{"formula": "SrO2", "sg": "No. 136", "xc": "r²SCAN shifted to the HSE06 gap", "static index of refraction (electronic only)": 1.70, "ε_inf": 2.89, "optical constant n at 589 nm": 1.72, "long-wavelength birefringence": 0.060, "birefringence value (Δn) at λ = 589 nm": 0.063, "Abbe number": 59}
{"formula": "Ba2MnSi2O7", "sg": "P-421m", "xc": "r²SCAN+U shifted to the HSE06 gap", "static index of refraction (electronic only)": 1.69, "ε_inf": 2.87, "optical constant n at 589 nm": 1.71, "long-wavelength birefringence": 0.001, "birefringence value (Δn) at λ = 589 nm": 0.001, "Abbe number": 56}
{"formula": "C10H8F3NO", "sg": "No. 2", "xc": "r²SCAN+rVV10 shifted to the HSE06 gap", "static index of refraction (electronic only)": 1.72, "ε_inf": 2.96, "optical constant n at 589 nm": 1.77, "long-wavelength birefringence": 0.366, "birefringence value (Δn) at λ = 589 nm": 0.432, "Abbe number": 20}
{"formula": "Ag3UCl2F6", "sg": "No. 12", "xc": "r²SCAN+U shifted to the HSE06 gap", "static index of refraction (electronic only)": 1.73, "ε_inf": 3.00, "optical constant n at 589 nm": 1.77, "long-wavelength birefringence": 0.101, "birefringence value (Δn) at λ = 589 nm": 0.112, "Abbe number": 22}
{"formula": "C12H10Li2O6", "sg": "No. 15", "xc": "r²SCAN+rVV10 shifted to the HSE06 gap", "static index of refraction (electronic only)": 1.80, "ε_inf": 3.24, "optical constant n at 589 nm": 1.89, "long-wavelength birefringence": 0.490, "birefringence value (Δn) at λ = 589 nm": 0.620, "Abbe number": 10}
{"formula": "BaLa3Mn4O10", "sg": "No. 9", "xc": "r²SCAN+U shifted to the HSE06 gap", "static index of refraction (electronic only)": 2.30, "ε_inf": 5.28, "optical constant n at 589 nm": 1.66, "long-wavelength birefringence": 0.362, "birefringence value (Δn) at λ = 589 nm": 0.673, "direct absorption onset at α = 1 μm⁻¹ [eV]": 1.72}
{"formula": "Zn2FeTa2O8", "sg": "No. 15", "xc": "r²SCAN+U shifted to the HSE06 gap", "static index of refraction (electronic only)": 2.11, "ε_inf": 4.45, "optical constant n at 589 nm": 2.17, "long-wavelength birefringence": 0.038, "birefringence value (Δn) at λ = 589 nm": 0.036, "Abbe number": 26}
{"formula": "C22H14O3", "sg": "No. 2", "xc": "r²SCAN+rVV10 shifted to the HSE06 gap", "static index of refraction (electronic only)": 1.85, "ε_inf": 3.42, "optical constant n at 589 nm": 1.93, "long-wavelength birefringence": 0.181, "birefringence value (Δn) at λ = 589 nm": 0.231, "Abbe number": 14}
{"formula": "RbSeH", "sg": "No. 11", "xc": "r²SCAN+rVV10 shifted to the HSE06 gap", "static index of refraction (electronic only)": 1.76, "ε_inf": 3.09, "optical constant n at 589 nm": 1.81, "long-wavelength birefringence": 0.011, "birefringence value (Δn) at λ = 589 nm": 0.007, "Abbe number": 20}
{"formula": "SrSnO3", "sg": "No. 63", "xc": "r²SCAN shifted to the HSE06 gap", "static index of refraction (electronic only)": 1.92, "ε_inf": 3.70, "optical constant n at 589 nm": 1.96, "long-wavelength birefringence": 0.054, "birefringence value (Δn) at λ = 589 nm": 0.056, "Abbe number": 37}
{"formula": "KPuSnF6", "sg": "No. 143", "xc": "r²SCAN shifted to the HSE06 gap", "static index of refraction (electronic only)": 1.63, "ε_inf": 2.65, "optical constant n at 589 nm": 1.64, "long-wavelength birefringence": 0.002, "birefringence value (Δn) at λ = 589 nm": 0.002, "Abbe number": 58}
{"formula": "P4O6S4", "sg": "No. 120", "xc": "r²SCAN+rVV10 shifted to the HSE06 gap", "static index of refraction (electronic only)": 1.81, "ε_inf": 3.26, "optical constant n at 589 nm": 1.84, "long-wavelength birefringence": 0.004, "birefringence value (Δn) at λ = 589 nm": 0.005, "Abbe number": 31}
{"formula": "C15H13FO3S", "sg": "No. 2", "xc": "r²SCAN+rVV10 shifted to the HSE06 gap", "static index of refraction (electronic only)": 1.77, "ε_inf": 3.12, "optical constant n at 589 nm": 1.81, "long-wavelength birefringence": 0.303, "birefringence value (Δn) at λ = 589 nm": 0.345, "Abbe number": 25}
{"formula": "LiMnBr4", "sg": "No. 2", "xc": "r²SCAN+U+rVV10 shifted to the HSE06 gap", "static index of refraction (electronic only)": 2.29, "ε_inf": 5.22, "optical constant n at 589 nm": 2.35, "long-wavelength birefringence": 0.518, "birefringence value (Δn) at λ = 589 nm": 1.282, "direct absorption onset at α = 1 μm⁻¹ [eV]": 1.64}
{"formula": "Rb2SrMnI6", "sg": "No. 148", "xc": "r²SCAN+U+rVV10 shifted to the HSE06 gap", "static index of refraction (electronic only)": 1.89, "ε_inf": 3.57, "optical constant n at 589 nm": 1.95, "long-wavelength birefringence": 0.013, "birefringence value (Δn) at λ = 589 nm": 0.013, "Abbe number": 22}
{"formula": "Ra3Ta2VO9", "sg": "No. 164", "xc": "r²SCAN+U shifted to the HSE06 gap", "static index of refraction (electronic only)": 2.24, "ε_inf": 5.00, "optical constant n at 589 nm": 2.40, "long-wavelength birefringence": 0.017, "birefringence value (Δn) at λ = 589 nm": 0.056, "direct absorption onset at α = 1 μm⁻¹ [eV]": 2.67}